Calculated properties

Calculations on Sn$_2$V$_4$CN [#164] with r2SCAN yield a magnetic moment of 0.00 μB per atom. With r2SCAN+rVV10, we obtain for rubidium magnesium neptunium sulfide (Rb$_3$MgNp$_3$S$_8$) [#12] a magnetic moment of 0.67 μB per atom. Calculations on cobalt germanide (Co$_3$Ge) [#194] with r2SCAN yield a magnetic moment of 1.09 μB per atom. With r2SCAN, we obtain for V6Ga5 [P63/mmc] a magnetic moment of 0.04 μB per atom. With r2SCAN, we obtain for copper indium oxide (Cu$_6$InO$_8$) [#225] a magnetic moment of 0.06 μB per atom. Calculations on C6H8CoO4 [P2/c] with r2SCAN+rVV10 yield a magnetic moment of 0.00 μB per atom. With r2SCAN, we obtain for intermetallic Ti$_3$Rh$_2$Au [#123] a magnetic moment of 0.31 μB per atom. With r2SCAN, we obtain for intermetallic Ti$_2$TaRh$_3$ [#10] a magnetic moment of 0.00 μB per atom. With r2SCAN+U, we obtain for Li$_3$V$_2$H$_2$P$_4$O$_{16}$ [#1] a magnetic moment of 0.11 μB per atom. Calculations on iron zinc carbide (Fe$_4$ZnC) [#15] with r2SCAN yield a magnetic moment of 1.57 μB per atom. Calculations on sodium uranium molybdenum nitride (Na$_4$U$_3$MoN$_8$) [#166] with r2SCAN yield a magnetic moment of 0.00 μB per atom. With r2SCAN, we obtain for intermetallic La$_{11}$Ni$_4$Zn$_9$ [#65] a magnetic moment of 0.02 μB per atom. Calculations on Na2PuAlH8 [P2/m] with r2SCAN yield a magnetic moment of 0.00 μB per atom. With r2SCAN, we obtain for Cs2OsF6 [I4/mmm] a magnetic moment of 0.00 μB per atom. With r2SCAN, we obtain for chromium titanium sulfide (CrTiS$_3$) [#148] a magnetic moment of 0.80 μB per atom. Calculations on copper nickel iodide (CuNiI$_4$) [#5] with r2SCAN+U+rVV10 yield a magnetic moment of 0.20 μB per atom. With r2SCAN+U, we obtain for ordered K$_{0.5}$Na$_{0.5}$W$_{0.75}$Mo$_{0.25}$O$_3$ [#38] a magnetic moment of 0.13 μB per atom. With r2SCAN+U, we obtain for LiAgMn2Cl6 [R3] a magnetic moment of 0.00 μB per atom. Calculations on MnTiTe4 [C2/m] with r2SCAN+rVV10 yield a magnetic moment of 0.57 μB per atom. Calculations on intermetallic YCoZn$_2$ [#63] with r2SCAN yield a magnetic moment of 0.00 μB per atom. Calculations on intermetallic V$_3$Mn$_4$Al [#47] with r2SCAN yield a magnetic moment of 0.51 μB per atom. Calculations on FeCuZn2 [R-3m] with r2SCAN yield a magnetic moment of 0.00 μB per atom. With r2SCAN, we obtain for titanium palladium germanide (Ti$_6$PdGe$_2$) [#189] a magnetic moment of 0.00 μB per atom. With r2SCAN, we obtain for cesium rhodium fluoride (Cs$_3$RhF$_7$) [#127] a magnetic moment of 0.09 μB per atom. Calculations on K$_2$UB$_2$O$_6$ [#166] with r2SCAN+U yield a magnetic moment of 0.18 μB per atom. Calculations on Pd2MoO6 [P42/mnm] with r2SCAN yield a magnetic moment of 0.00 μB per atom. With r2SCAN+rVV10, we obtain for potassium scandium uranium selenide (K$_3$ScU$_2$Se$_6$) [#12] a magnetic moment of 0.50 μB per atom. Calculations on Na$_3$FeBO$_7$P [#11] with r2SCAN+U yield a magnetic moment of 0.00 μB per atom. Calculations on Tl3UI2F6 [C2/m] with r2SCAN+U yield a magnetic moment of 0.08 μB per atom. With r2SCAN, we obtain for intermetallic Sc$_8$Al [#139] a magnetic moment of 0.00 μB per atom. With r2SCAN, we obtain for intermetallic MnCuGaAl [#47] a magnetic moment of 0.74 μB per atom. Calculations on sodium neptunium tin oxide (Na$_2$NpSnO$_6$) [#14] with r2SCAN yield a magnetic moment of 0.00 μB per atom.